Simulation summary

monoclinic hafnia (space group P21/c), iridium interstitial (Ir_i), net charge +1 e
functional: r2SCAN
mean Bader charge on 4 O atoms at 2.1 Å from the defect centre: -1.22 e
mean Bader charge on 2 Hf atoms at 2.5 Å from the defect centre: 2.56 e
mean Bader charge on 2 O atoms at 2.8 Å from the defect centre: -1.34 e
mean Bader charge on 2 Hf atoms at 2.9 Å from the defect centre: 2.64 e
mean Bader charge on 2 O atoms at 3.1 Å from the defect centre: -1.35 e
mean Bader charge on 2 Hf atoms at 3.3 Å from the defect centre: 2.65 e

gaseous Hf(GeH3)Cl3
functional: PBE0-D3(BJ)
Hf-Ge internuclear separation (center-ligand): 2.717 Å
Hf-Cl internuclear separation (center-ligand): 2.299 Å
IAO partial charge of the central Hf atom: 1.16 e
Bader charge of the central Hf atom: 2.21 e

orthorhombic ordered Hf0.5Zr0.5O2 (space group Cmmm), silicon-for-oxygen substitution (SiO), Wyckoff site 4g with 1 Hf and 2 Zr neighbors at an average distance of 2.10 Å
functional: HSE06
remark: a charge may not be stable; the host's gap may be too narrow
charge-state transition level (3-/2-) referenced to the VBM: 4.72 eV
charge-state transition level (3-/2-) under the CBM: 0.60 eV
charge-state transition level (4-/3-) referenced to the VBM: 4.85 eV
charge-state transition level (4-/3-) under the CBM: 0.46 eV

bare a-InGaZnO4, F atom (in a molecule with no bond to the surface; bonded to C; one of 3 alike) of intact adsorbed CHF3, θ = 0.86 nm⁻²
functional: r²SCAN ΔSCF on r²SCAN+rVV10 geometries
remark: not checked against measurements; one small patch, and a learned potential made the glass
ΔBE(F 1s) vs. F bonded to C in CHF3(g): -0.34 eV
initial-state component of the F 1s binding energy shift with respect to F bound to C in gaseous CHF3: 1.19 eV
screening contribution to the F 1s binding energy shift with respect to F bound to C in gaseous CHF3: -1.53 eV

Al(NEt2)3 adsorbed on α-cristobalite SiO2(101) with 4.9 single silanols per nm², coverage 0.61 per nm², intact
functional: ωB97M-V//r²SCAN+rVV10
remark: the same calculation in r2SCAN+rVV10 missed its lab check; counts from the monomer, though the vapour can be largely dimers; at best metastable, as a reacted form is lower in r2SCAN+rVV10
adsorption energy, negative when adsorption is favourable: -1.53 eV

SiHF3(ads) → SiF3(ads) + H(ads) on the Mo(111) surface
functional: RPBE//rev-vdW-DF2
remark: it probably has a faster way to split; no saddle was found on the path; the top lies below the separated reactants or products
E_max(proposed path) − E(gas-phase reactant): 0.06 eV

amorphous Ga-Zn oxide (Ga:Zn = 5:1), O atom (bonded to 2 Ga and 1 Zn; 2.14 Å from the defect) at interstitial H (charge -1; as a hydroxyl; nearest metals Ga at 2.5 Å, Ga at 2.6 Å, Ga at 2.6 Å, Ga at 2.7 Å and Ga at 2.8 Å)
functional: r2SCAN
remark: such values missed their lab check; a learned potential made the glass; metals trap two of the electrons, and in HSE06 such forms are almost never as stable as charge +1
¹⁷O NMR quadrupolar coupling parameter C_Q: 3.84 MHz
electric field gradient asymmetry parameter: 0.24

wurtzite-type AlN with zinc substituted on 16.7% and titanium on 16.7% of the cation sites, film orientation (0001), +3% biaxial strain, Al32Zn8Ti8N48 simulation cell, one quasi-random structure
functional: r2SCAN
remark: not checked against measurements
basal-plane static dielectric constant at fixed strain: 10.69
ε∥(0) for E ∥ c at fixed strain: 14.07

Rh deposition via Rh(CH2CHCH2)(CO)2(g) + 1/4 H2O(g) → Rh(s) + 11/12 CH3CHCH2(g) + 9/4 CO(g)
functional: r²SCAN+rVV10//rev-vdW-DF2
remark: this method missed its lab check, putting depositions too far uphill
ZPE-uncorrected reaction energy (electronic energies only): 1.20 eV
reaction free energy at 200 °C with each gas at 1 bar: -0.21 eV
reaction free energy at 300 °C with each gas at 1 bar: -0.48 eV
reaction free energy at 400 °C with each gas at 1 bar: -0.75 eV

rupture of the Si–O linkage of Si(OSiH3)3-OH (a molecular model of SiO2) on attack by HF together with HCl in water, explicit solvation by 3 extra waters, 1 molar etchant in preassociated form, associative channel
functional: ωB97M-V/SMD//B3LYP-D4
remark: this method missed its lab check
relative electronic energy of the pre-reactive complex (separated reactants set to zero): -48.2 kJ/mol
relative electronic energy of TS1 (Si–F formation and H transfer, separated reactants set to zero): -20.4 kJ/mol
electronic energy of the first intermediate (adduct) relative to the separated reactants: -31.4 kJ/mol
electronic energy of the second transition state (hydrogen transfer) with respect to the isolated reactants: -35.9 kJ/mol
electronic energy of the second intermediate (adduct) relative to the isolated reactants: -42.3 kJ/mol
electronic energy of TS3 (H transfer) relative to the separated reactants: -25.8 kJ/mol

β-Ga2O3 (space group C2/m), interstitial Ga, net spin 1 μB at charge +2 and 0 μB at charge +1
functional: r2SCAN
remark: one charge is never the lowest (negative U); from an extrapolated curve; such values missed their lab check
energy released on relaxing charge state +1 from the equilibrium geometry of charge state +2 to its own: 0.70 eV
Huang–Rhys factor in charge state +1, starting from the geometry of charge state +2: 17

gas-phase dissociative ionization e⁻ + GaHEt2 → GaHEt + C2H5⁺ + 2 e⁻
functional: PBE0-D3(BJ)//ωB97X-D3(BJ)
remark: not checked against measurements
thermochemical onset at 0 K: 11.02 eV